Within ωB97M-V/SMD//B3LYP-D4, OH⁻-induced Si–Si cleavage of SiH2(OH)-SiH3 in water (cluster model for Si) (3 further explicit waters, etchant at 1 mol/L, associative path) (remark: this method missed its lab check) is found to have a Gibbs energy of the product complex relative to the separated reactants (25 °C) of -115.0 kJ/mol.
Within optB88-vdW//rev-vdW-DF2, the (010) facet of titanium monosilicide (Pnma, no. 62) (axes: 6.5 × 3.6 × 5.0 Å) (remark: not checked against measurements) is found to have a surface energy of 2.0 J/m2.
Within optB88-vdW//rev-vdW-DF2, the reaction CoI* → Co* + I* on Si-terminated CoSi2(111) (remark: the same calculation in rev-vdW-DF2 missed its lab check) is found to have an activation barrier from the adsorbed reactant of 0.33 eV.
Within LAK on r2SCAN geometries, a Zn atom (neighbours O at 1.86, 1.99, 2.05 and 2.11 Å; nearest metal Zn at 2.82 Å; 3.46 Å from the defect) at an O vacancy holding two H (charge +1; as two H on metals; the missing O was bonded to 2 Ga and 1 Zn; nearest metals Ga at 1.7 Å, Zn at 1.8 Å, Ga at 2.9 Å, Zn at 3.5 Å and Zn at 3.5 Å) in a-Ga-Zn-O (cation ratio Ga:Zn = 1:5) (remark: a learned potential made the glass; this form is never the stable one in HSE06) is found to have a net s spin on the atom (in its PAW sphere) of 0.000 electrons, a net p spin on the atom (in its PAW sphere) of 0.000 electrons and a net d spin on the atom (in its PAW sphere) of 0.007 electrons.
one Pt atom on suspended single-layer 1H-MoS2 with a vacancy cluster of one Mo plus its six nearest-neighbour S atoms was studied in HSE06+rVV10 on r2SCAN+rVV10 geometries (remark: the same calculation in r2SCAN+rVV10 missed its lab check; the empty opening is metastable), where its binding energy (at its deepest site, against the free atom, positive if bound) equals 7.25 eV and its energy relative to an adatom on the pristine sheet (at its deepest site) equals -4.36 eV.
The perfect 0° (screw) dislocation in silicon (Fd-3m, no. 227) (Burgers vector 1/2⟨110⟩, line along ⟨110⟩, lowest core structure found, dipole array with cores 19 Å apart) was studied in r2SCAN (remark: not checked against measurements), where its shortest Si-Si bond (at the core) equals 2.28 Å and its longest Si-Si bond (at the core) equals 2.48 Å.
the gas-phase reaction SiH3N(C(CH3)(NCH(CH3)2))(CH(CH3)2) → CH3CH(CH3)NC(CH3)NC(CH3)CH3 + SiH4 was studied in ωB97M(2)//PBE0-D3(BJ) (remark: not checked against measurements), where its reaction enthalpy at 298 K equals 131.1 kJ/mol.
A Ga atom (bonded to 5 O; 3.42 Å from the defect) at an O vacancy (charge +2; the missing O was bonded to 3 In and 1 Zn; nearest metals In at 2.2 Å, In at 2.4 Å, Zn at 2.5 Å, In at 2.5 Å and Zn at 3.1 Å) in amorphous InGaZnO4 was studied in LAK on r2SCAN geometries (remark: such values missed their lab check; a learned potential made the glass), where its quadrupole coupling C_Q of ⁷¹Ga equals -22.8 MHz.
As on Si's site next to C on O's site in α-quartz SiO2 (P3221) (charge 0, spin 1/2, about C1 symmetry, nucleus: O with 1 Si at 1.61 Å and 1 As at 1.79 Å, 2.67 Å from the atom with the most spin) was studied in HSE06, where its net p spin on the atom (in its PAW sphere) equals 0.013 electrons.
Within PBE0-D3(BJ) on r2SCAN+rVV10 geometries, the reaction Si-H + CH3OH → Si-OCH3 + H2 of one molecule with one Si-H bond in hydrogenated amorphous silicon carbonitride (SiCN:H) with 39% H (modelled as Si36N22C28H54) (at one 1.49 Å bond picked for a low transition state, with the attacked Si bonded to 1 H, 2 N and 1 C, and the leaving H to 1 Si) (remark: the same calculation in r2SCAN+rVV10 missed its lab check on reaction energies; the glass is a bond-switching model) is found to have a reaction energy (from the free gas and the empty glass, with the by-product removed to the gas, negative if favourable) of -0.97 eV.
Within r2SCAN+rVV10, the reaction Ge2H6(g) → GeH3* + GeH3* (dissociative adsorption; the two halves go to facing atoms of two dimer rows) at whichever two nearby dimer atoms give the lowest path (bare Ge and bare Ge) on clean Si(001)-(2×1) whose top two atomic layers are Ge (2.36 nm² cell) (remark: not checked against measurements) is found to have an adsorption energy before reaction (negative if bound) of -0.62 eV, a reaction energy (from the separated reactants to the product) of -1.43 eV and a reaction energy (from the separated reactants to the product, at the best site found) of -1.95 eV.
A nitrogen–nitrogen defect pair (N_{O}–N_{O}) in beta-gallium(III) oxide (in its lowest form at each charge) was studied in HSE06 (remark: its two charges lie on unlike sites or axes; not checked against measurements), where its transition level above the valence band top at a hydrostatic volume change of -1.5% (+2/0) equals 1.847 eV, its transition level above the valence band top at a hydrostatic volume change of +1.5% (+2/0) equals 1.909 eV, its transition level above the valence band top at -2% biaxial strain in the (001) plane (+2/0) equals 2.037 eV, its transition level above the valence band top at +2% biaxial strain in the (001) plane (+2/0) equals 1.654 eV, its transition level above the valence band top at -1% strain under uniaxial stress along [100] (+2/0) equals 1.958 eV and its transition level above the valence band top at +1% strain under uniaxial stress along [100] (+2/0) equals 1.796 eV.
the electron-attachment-induced cleavage of vapor-phase CClBr2I into neutral CClBr2 and the atomic iodine anion was studied in PBE0-D3(BJ)//ωB97X-D3(BJ) (remark: not checked against measurements), where its thermochemical threshold energy at 0 K equals -1.42 eV.
Within r2SCAN-D4/SMD//B3LYP-D4, the wet-etch step in which aqueous OH⁻ breaks the Si-H bond of the silicon model cluster Si(SiH3)F2-H (3 further explicit waters, etchant at 1 mol/L, an alternative to the lowest path found, associative path) (remark: this method missed its lab check; rough, as a constrained structure stands in for a saddle) is found to have a Gibbs energy barrier at 25 °C (largest rise from the reactants or any minimum reached first) of 50.2 kJ/mol.
Within HSE06 (partly with r2SCAN force constants) + T-matrix and Boltzmann transport, an aluminum interstitial (Al_{i}) in β-silicon nitride (charge +3, no free-carrier scattering, 1e20 defects/cm³, 300 K, relaxation-time approximation) (remark: the same calculation in r2SCAN missed its lab check on dopants that give free carriers; the defect's scattering is probably a little low; this method makes the pure crystal's conductivity far too high) is found to have a phonon frequency (below which 50% of the heat is carried) of 3.6 THz and a phonon mean free path (below which 50% of the heat is carried) of 250 nm.
Within LAK on r2SCAN geometries, an In atom (bonded to 4 O and 1 H; to 5 O without the defect; 2.21 Å from the defect) at an O vacancy holding one H (charge +1; as H on metal; the missing O was bonded to 1 In, 1 Ga and 1 Zn; nearest metals Ga at 1.8 Å, In at 2.3 Å, Zn at 2.6 Å, Ga at 3.3 Å and Zn at 3.5 Å) in amorphous In-Ga-Zn oxide (In:Ga:Zn = 2:1:1) (remark: such values missed their lab check, which had only other elements; a learned potential made the glass) is found to have a quadrupole coupling C_Q of ¹¹⁵In of 319 MHz.